Simulation summary

Compound  Symmetry  System  Functional  Remark  Result
4H-CSi  -  interstitial Ni (Niᵢ), energetically preferred configuration in each charge state  HSE06  not checked against measurements  transition level above the valence band top at a hydrostatic volume change of -1.5% (+2/+1) 0.415 eV; transition level above the valence band top at a hydrostatic volume change of +1.5% (+2/+1) 0.331 eV; transition level above the valence band top at -2% biaxial strain in the (001) plane (+2/+1) 0.311 eV; transition level above the valence band top at +2% biaxial strain in the (001) plane (+2/+1) 0.238 eV; transition level above the valence band top at -1% strain under uniaxial stress along [100] in the most favourable orientation (+2/+1) 0.300 eV; transition level above the valence band top at +1% strain under uniaxial stress along [100] in the most favourable orientation (+2/+1) 0.325 eV
hexagonal La2O3  P-3m1  Si on La's site next to interstitial O, in its lowest form at each charge  HSE06  the pair may not be bound; the supercell may bias an open shell's anisotropy; not checked against measurements  transition level above the valence band top at a hydrostatic volume change of -1.5% (+2/+1) 1.091 eV; transition level above the valence band top at a hydrostatic volume change of +1.5% (+2/+1) 1.069 eV; transition level above the valence band top at -2% biaxial strain in the (001) plane (+2/+1) 1.062 eV; transition level above the valence band top at +2% biaxial strain in the (001) plane (+2/+1) 1.012 eV; transition level above the valence band top at -1% strain under uniaxial stress along [100] in the most favourable orientation (+2/+1) 1.042 eV; transition level above the valence band top at +1% strain under uniaxial stress along [100] in the most favourable orientation (+2/+1) 1.054 eV
indium gallium zinc oxide InGaZnO₄  P2/m, No. 10  indium–oxygen divacancy (v_In–v_O), ordered-cation model, ground-state structure for each q  HSE06  the supercell may bias an open shell's anisotropy; not checked against measurements  transition level above the valence band top at a hydrostatic volume change of -1.5% (0/-1) 1.097 eV; transition level above the valence band top at a hydrostatic volume change of +1.5% (0/-1) 1.145 eV; transition level above the valence band top at -2% biaxial strain in the (001) plane (0/-1) 1.190 eV; transition level above the valence band top at +2% biaxial strain in the (001) plane (0/-1) 1.042 eV; transition level above the valence band top at -1% strain under uniaxial stress along [100] (0/-1) 1.136 eV; transition level above the valence band top at +1% strain under uniaxial stress along [100] (0/-1) 1.103 eV
rhombohedral LaAlO3  R-3c  vacancy of La, in its lowest form at each charge  HSE06  rough, as the host's stress is far from linear; the supercell may bias an open shell's anisotropy; not checked against measurements  transition level above the valence band top at a hydrostatic volume change of -1.5% (-1/-2) 0.653 eV; transition level above the valence band top at a hydrostatic volume change of +1.5% (-1/-2) 0.657 eV; transition level above the valence band top at +2% biaxial strain in the (001) plane (-1/-2) 0.624 eV; transition level above the valence band top at -1% strain under uniaxial stress along [100] in the most favourable orientation (-1/-2) 0.576 eV
monoclinic HfO₂  -  O-site Te (Te_O), energetically preferred configuration in each charge state  HSE06  the supercell may bias an open shell's anisotropy; not checked against measurements  transition level above the valence band top at a hydrostatic volume change of -1.5% (0/-1) 5.416 eV; transition level above the valence band top at a hydrostatic volume change of +1.5% (0/-1) 5.336 eV; transition level above the valence band top at -2% biaxial strain in the (001) plane (0/-1) 5.426 eV; transition level above the valence band top at +2% biaxial strain in the (001) plane (0/-1) 5.348 eV; transition level above the valence band top at -1% strain under uniaxial stress along [100] (0/-1) 5.418 eV; transition level above the valence band top at +1% strain under uniaxial stress along [100] (0/-1) 5.320 eV
sapphire (Al₂O₃)  -  Al-site C (C_Al), energetically preferred configuration in each charge state  HSE06  the supercell may bias an open shell's anisotropy; not checked against measurements  transition level above the valence band top at a hydrostatic volume change of -1.5% (+1/0) 4.682 eV; transition level above the valence band top at a hydrostatic volume change of +1.5% (+1/0) 4.802 eV; transition level above the valence band top at -2% biaxial strain in the (001) plane (+1/0) 4.482 eV; transition level above the valence band top at -1% strain under uniaxial stress along [100] (+1/0) 4.695 eV; transition level above the valence band top at +1% strain under uniaxial stress along [100] (+1/0) 4.750 eV
diamond cubic Si  Fd-3m, No. 227  vacancy (v_Si), energetically preferred configuration in each charge state  HSE06  the spin is unsure; a charge isn't stable at this strain  transition level above the valence band top at a hydrostatic volume change of -1.5% (+1/0) -0.014 eV; transition level above the valence band top at -1% strain under uniaxial stress along [110] in the most favourable orientation (+1/0) -0.030 eV
rock-salt MgO  -  O-site N (N_O), energetically preferred configuration in each charge state  HSE06  the supercell may bias an open shell's anisotropy; not checked against measurements  transition level above the valence band top at a hydrostatic volume change of -1.5% (+1/0) 1.053 eV; transition level above the valence band top at a hydrostatic volume change of +1.5% (+1/0) 1.094 eV; transition level above the valence band top at -2% biaxial strain in the (001) plane in the most favourable orientation (+1/0) 0.998 eV; transition level above the valence band top at +2% biaxial strain in the (001) plane in the most favourable orientation (+1/0) 1.100 eV; transition level above the valence band top at -1% strain under uniaxial stress along [110] in the most favourable orientation (+1/0) 1.037 eV; transition level above the valence band top at +1% strain under uniaxial stress along [110] in the most favourable orientation (+1/0) 1.035 eV
wurtzite GaN  -  interstitial Ag (Agᵢ), energetically preferred configuration in each charge state  HSE06  not checked against measurements  transition level above the valence band top at a hydrostatic volume change of -1.5% (+2/+1) 0.227 eV; transition level above the valence band top at a hydrostatic volume change of +1.5% (+2/+1) 0.260 eV; transition level above the valence band top at -2% biaxial strain in the (001) plane (+2/+1) 0.100 eV; transition level above the valence band top at +2% biaxial strain in the (001) plane (+2/+1) 0.231 eV; transition level above the valence band top at -1% strain under uniaxial stress along [100] in the most favourable orientation (+2/+1) 0.179 eV; transition level above the valence band top at +1% strain under uniaxial stress along [100] in the most favourable orientation (+2/+1) 0.228 eV
cubic AsB  -  As–H complex (As_B–Hᵢ), energetically preferred configuration in each charge state  HSE06  not checked against measurements  transition level above the valence band top at a hydrostatic volume change of -1.5% (0/-1) 1.669 eV; transition level above the valence band top at a hydrostatic volume change of +1.5% (0/-1) 1.663 eV; transition level above the valence band top at -2% biaxial strain in the (001) plane in the most favourable orientation (0/-1) 1.534 eV; transition level above the valence band top at -1% strain under uniaxial stress along [110] in the most favourable orientation (0/-1) 1.598 eV; transition level above the valence band top at +1% strain under uniaxial stress along [110] in the most favourable orientation (0/-1) 1.618 eV
β-N₄Si₃  -  nitrogen–silicon divacancy (v_N–v_Si), energetically preferred configuration in each charge state  HSE06  not checked against measurements  transition level above the valence band top at a hydrostatic volume change of -1.5% (-1/-3) 2.494 eV; transition level above the valence band top at a hydrostatic volume change of +1.5% (-1/-3) 2.339 eV; transition level above the valence band top at -2% biaxial strain in the (001) plane (-1/-3) 2.509 eV; transition level above the valence band top at +2% biaxial strain in the (001) plane (-1/-3) 2.265 eV; transition level above the valence band top at -1% strain under uniaxial stress along [100] in the most favourable orientation (-1/-3) 2.454 eV; transition level above the valence band top at +1% strain under uniaxial stress along [100] in the most favourable orientation (-1/-3) 2.390 eV
rutile O₂Sn  P4₂/mnm, No. 136  Sn-site Cu (Cu_Sn), energetically preferred configuration in each charge state  HSE06  the spin is unsure; the supercell may bias an open shell's anisotropy; not checked against measurements  transition level above the valence band top at a hydrostatic volume change of -1.5% (+1/0) 0.355 eV; transition level above the valence band top at a hydrostatic volume change of +1.5% (+1/0) 0.434 eV; transition level above the valence band top at -2% biaxial strain in the (001) plane (+1/0) 0.279 eV; transition level above the valence band top at +2% biaxial strain in the (001) plane (+1/0) 0.526 eV; transition level above the valence band top at -1% strain under uniaxial stress along [100] (+1/0) 0.386 eV; transition level above the valence band top at +1% strain under uniaxial stress along [100] (+1/0) 0.409 eV
wurtzite AlN  P63mc  Hg on Al's site, in its lowest form at each charge  HSE06  not checked against measurements  transition level above the valence band top at a hydrostatic volume change of -1.5% (+1/0) 0.572 eV; transition level above the valence band top at a hydrostatic volume change of +1.5% (+1/0) 0.579 eV; transition level above the valence band top at -2% biaxial strain in the (001) plane (+1/0) 0.801 eV; transition level above the valence band top at +2% biaxial strain in the (001) plane (+1/0) 0.363 eV; transition level above the valence band top at -1% strain under uniaxial stress along [100] in the most favourable orientation (+1/0) 0.649 eV; transition level above the valence band top at +1% strain under uniaxial stress along [100] in the most favourable orientation (+1/0) 0.580 eV
hafnium zirconium oxide HfZrO₄  Pc, No. 7  F–F complex (F_O–F_O), atomically ordered alloy, global-minimum geometry for each charge state q  HSE06  the pair may not be bound; its two charges lie on unlike sites or axes; not checked against measurements  transition level above the valence band top at a hydrostatic volume change of -1.5% (+2/-2) 5.107 eV; transition level above the valence band top at a hydrostatic volume change of +1.5% (+2/-2) 5.071 eV; transition level above the valence band top at -2% biaxial strain in the (001) plane (+2/-2) 5.043 eV; transition level above the valence band top at +2% biaxial strain in the (001) plane (+2/-2) 5.127 eV; transition level above the valence band top at -1% strain under uniaxial stress along [100] (+2/-2) 5.051 eV; transition level above the valence band top at +1% strain under uniaxial stress along [100] (+2/-2) 5.119 eV
rutile GeO₂  -  As–F complex (As_Ge–F_O), energetically preferred configuration in each charge state  HSE06  the pair may not be bound; its two charges lie on unlike sites or axes; not checked against measurements  transition level above the valence band top at a hydrostatic volume change of -1.5% (+2/0) 2.857 eV; transition level above the valence band top at a hydrostatic volume change of +1.5% (+2/0) 2.672 eV; transition level above the valence band top at -2% biaxial strain in the (001) plane (+2/0) 2.901 eV; transition level above the valence band top at +2% biaxial strain in the (001) plane (+2/0) 2.711 eV; transition level above the valence band top at -1% strain under uniaxial stress along [100] (+2/0) 2.782 eV; transition level above the valence band top at +1% strain under uniaxial stress along [100] (+2/0) 2.754 eV
monoclinic O₂Zr  P2₁/c, No. 14  Zr-site Pb (Pb_Zr), energetically preferred configuration in each charge state  HSE06  not checked against measurements  transition level above the valence band top at a hydrostatic volume change of -1.5% (0/-2) 3.219 eV; transition level above the valence band top at a hydrostatic volume change of +1.5% (0/-2) 2.997 eV; transition level above the valence band top at +2% biaxial strain in the (001) plane (0/-2) 2.831 eV; transition level above the valence band top at -1% strain under uniaxial stress along [100] (0/-2) 3.174 eV; transition level above the valence band top at +1% strain under uniaxial stress along [100] (0/-2) 3.034 eV